polar orthorhombic (Pca21) HfO2 with Ba on 6.25% of the cation sites and compensating vacancies on 3.12% of the O sites, (001) film at 0% biaxial strain, one quasi-random Hf30Ba2O62 cell, single domain, axis 1 the long one and 3 along the polarization as counted from fluorite; r2SCAN+rVV10; frozen-ion piezoelectric stress coefficient e33: 0.53 C/m²; internal-strain part of the piezoelectric stress constant e33: -2.01 C/m²; unrelaxed-ion elastic constant C33: 420 GPa
wurtzite-type GaN with indium substituted on 4.17% of the cation sites, single-domain, fully relaxed Ga46In2N48 supercell, one special quasi-random structure; r2SCAN+rVV10; frozen-ion piezoelectric stress coefficient e33: -0.86 C/m²; internal-strain part of the piezoelectric stress constant e33: 1.68 C/m²; unrelaxed-ion elastic constant C33: 458 GPa
wurtzite GaN:Sc with 33.3% cation substitution and Sc columns running along the c axis, no external stress, supercell composition Ga32Sc16N48, one polar domain; r2SCAN+rVV10; frozen-ion piezoelectric stress coefficient e33: -0.86 C/m²; internal-strain part of the piezoelectric stress constant e33: 2.45 C/m²; unrelaxed-ion elastic constant C33: 359 GPa
wurtzite ZnO with Se on 2.08% of the anion sites, stress-free, Zn48O47Se cell, single domain; r2SCAN+rVV10; frozen-ion piezoelectric stress coefficient e33: -0.68 C/m²; internal-strain part of the piezoelectric stress constant e33: 1.99 C/m²; unrelaxed-ion elastic constant C33: 308 GPa
Hf0.5Zr0.5O2:(Sc,Ta) in the polar Pca2₁ phase, on 6.25% and 6.25% of cation sites respectively, stress-free, one Hf14Zr14Sc2Ta2O64 SQS, monodomain, 1 = long axis, 3 = polarization direction with fluorite as the nonpolar reference; r2SCAN+rVV10; frozen-ion piezoelectric stress coefficient e33: 0.64 C/m²; internal-strain part of the piezoelectric stress constant e33: -2.14 C/m²; unrelaxed-ion elastic constant C33: 441 GPa
wurtzite polymorph of Al0.75Sc0.25N with As substituting for 4.17 of every 100 anions, single-domain, fully relaxed Al36Sc12N46As2 supercell, one special quasi-random structure; r2SCAN+rVV10; frozen-ion piezoelectric stress coefficient e33: -0.49 C/m²; internal-strain part of the piezoelectric stress constant e33: 2.47 C/m²; unrelaxed-ion elastic constant C33: 387 GPa
wurtzite Al0.75Sc0.25N with Si on 6.25% of the cation sites and compensating vacancies on 2.08% of the cation sites, (0001) film at -3% biaxial strain, one quasi-random Al32Sc12Si3N48 cell, single domain; r2SCAN+rVV10; frozen-ion piezoelectric stress coefficient e33: -0.67 C/m²; internal-strain part of the piezoelectric stress constant e33: 2.10 C/m²; unrelaxed-ion elastic constant C33: 448 GPa
Gd-substituted polar orthorhombic Hf0.5Zr0.5O2 with Gd on 6.25% of cation sites and 1.56% of the O sites vacant to compensate it, film orientation (001), biaxial strain +3%, alloy model: one Hf15Zr15Gd2O63 SQS, domain state: single, tensor axes: 1 = long axis, 3 = P direction from the fluorite reference; r2SCAN+rVV10; frozen-ion piezoelectric stress coefficient e33: 0.52 C/m²; internal-strain part of the piezoelectric stress constant e33: -3.00 C/m²; unrelaxed-ion elastic constant C33: 397 GPa
polar o-HfO2 with 6.25% of the cations replaced by Ti, film orientation (111), biaxial strain +2%, alloy model: one Hf30Ti2O64 SQS, domain state: single, tensor axes: 1 = long axis, 3 = P direction from the fluorite reference; r2SCAN+rVV10; frozen-ion piezoelectric stress coefficient e33: 0.61 C/m²; internal-strain part of the piezoelectric stress constant e33: -2.51 C/m²; unrelaxed-ion elastic constant C33: 442 GPa
wurtzite-type AlN with yttrium substituted on 8.33% of the cation sites, (0001) film, ε_xx = ε_yy = +2%, single SQS cell (Al44Y4N48), single ferroelectric domain; r2SCAN+rVV10; frozen-ion piezoelectric stress coefficient e33: -0.35 C/m²; internal-strain part of the piezoelectric stress constant e33: 2.45 C/m²; unrelaxed-ion elastic constant C33: 404 GPa
wurtzite GaN with 8.33% Be and 8.33% Ti on the cation sublattice, single-domain, fully relaxed Ga40Be4Ti4N48 supercell, one special quasi-random structure; r2SCAN+rVV10; frozen-ion piezoelectric stress coefficient e33: -0.95 C/m²; internal-strain part of the piezoelectric stress constant e33: 1.73 C/m²; unrelaxed-ion elastic constant C33: 451 GPa
wurtzite-phase Al0.67Sc0.33N in which 2.08% vacancies on the cation sublattice are compensated by 2.08% vacancies on the nitrogen sublattice, single-domain, fully relaxed Al31Sc16N47 supercell, one special quasi-random structure; r2SCAN+rVV10; frozen-ion piezoelectric stress coefficient e33: -0.44 C/m²; internal-strain part of the piezoelectric stress constant e33: 3.06 C/m²; unrelaxed-ion elastic constant C33: 347 GPa
hexagonal wurtzite Al0.75Sc0.25N having Zn on 12.5% of its cation sites and compensating vacancies on 4.17% of its N sites, single-domain, fully relaxed Al30Sc12Zn6N46 supercell, one special quasi-random structure; r2SCAN+rVV10; frozen-ion piezoelectric stress coefficient e33: -0.46 C/m²; internal-strain part of the piezoelectric stress constant e33: 2.79 C/m²; unrelaxed-ion elastic constant C33: 355 GPa
wurtzite AlN with 25% Mg and 12.5% Ta on the cation sublattice, (0001) film, ε_xx = ε_yy = -3%, single SQS cell (Al30Mg12Ta6N48), single ferroelectric domain; r2SCAN+rVV10; frozen-ion piezoelectric stress coefficient e33: -0.62 C/m²; internal-strain part of the piezoelectric stress constant e33: 1.88 C/m²; unrelaxed-ion elastic constant C33: 457 GPa
wurtzite AlN:Sc with 25% cation substitution and Sc columns running along the c axis, no external stress, supercell composition Al36Sc12N48, one polar domain; r2SCAN+rVV10; frozen-ion piezoelectric stress coefficient e33: -0.48 C/m²; internal-strain part of the piezoelectric stress constant e33: 2.68 C/m²; unrelaxed-ion elastic constant C33: 391 GPa
Cd-substituted polar orthorhombic ZrO2 with Cd on 9.38% of cation sites and 4.69% of the O sites vacant to compensate it, stress-free, one Zr29Cd3O61 SQS, monodomain, 1 = long axis, 3 = polarization direction with fluorite as the nonpolar reference; r2SCAN+rVV10 (remark: the polar phase is strongly distorted); frozen-ion piezoelectric stress coefficient e33: 0.47 C/m²; internal-strain part of the piezoelectric stress constant e33: 0.34 C/m²; unrelaxed-ion elastic constant C33: 415 GPa